formula; method; remark; intrinsic activation energy of the surface step, from the adsorbed reactant [eV]
decomposition of adsorbed CCHCHCHCCHC to adsorbed CCHCHCHC and adsorbed CHC on the Ir(111) surface; optB88-vdW//rev-vdW-DF2; the same calculation in rev-vdW-DF2 missed its lab check; 1.56